First-principles data

Task: estimate the r2SCAN+rVV10 result for Mg$_2$Hg$_4$MnZnTe$_8$ in I$\bar{4}$2m, tetragonal (remark: doubtful: it includes the strain energy of another functional's geometry).
Answer: energy of mixing from MgHg2ZnTe4 and MgHg2MnTe4 in the P-4m2 structure -1.688 meV/atom